Computed values

compound; functional; remark; result
Cl diffusion within the Σ5 symmetric tilt grain boundary with (210) boundary plane and [001] tilt axis in fcc Cu; DFT (PBEsol); "the same calculation in r2SCAN missed its lab check; may depend on the cell's width"; activation energy for migration of the Cl interstitial or interstitialcy along [12̄0] 0.90 eV
Cl diffusion along the Σ3 (112)[1-10] symmetric tilt grain boundary in bcc W; r2SCAN meta-GGA; "this method missed its lab check; metastable, as the host can rebuild around the defect"; "activation energy for migration of the Cl interstitial or interstitialcy along [11̄0] 1.50 eV; activation energy for migration of the Cl interstitial or interstitialcy along [111̄] 1.41 eV"